Compound  Symmetry  Functional  Optical dielectric constant (real part, 633 nm)  Imaginary permittivity ε″ at 633 nm
BiPd5Se2  No. 139  r2SCAN+rVV10  7.0  22
Ni8Sn2Ge  Immm  r²SCAN  -7.0  15
Sn2AuNiLa  No. 129  r²SCAN  0.13  16
InRh2La2  No. 127  r²SCAN  -2.9  20